Task: estimate the ωB97X-D3(BJ) result for the gas-phase ligand exchange Ti(N(CH3)2)2Cl2 + Al(CH3)3 → Ti(N(CH3)2)(CH3)Cl2 + Al(N(CH3)2)(CH3)2.
Answer: length of the first reactant's titanium–nitrogen bond undergoing reaction 1.84 Å, MBO of the reacting Ti–N bond in reactant 1 1.15, Hirshfeld atomic charge on titanium in reactant 1 0.45 e, bond distance d(Al–C) (reactant 2, reacting bond) 1.96 Å, MBO of the reacting Al–C bond in reactant 2 1.05 and charge on the aluminum centre in the second reactant by Hirshfeld partitioning 0.59 e

Q: What does B3LYP-D4/C-PCM give for the transition state in the aqueous cleavage of the Ti-N bond of TiF3-NHTi(OH)3 (a cluster model of the oxidised surface of a nitride of Ti) by water (3 further explicit waters, in pure water, hydrolysis; at this point: Ti-N breaks)?
A: The distance between the central Ti and the leaving N is 3.108 Å and the imaginary-mode frequency ν_i (magnitude) is 58 1/cm.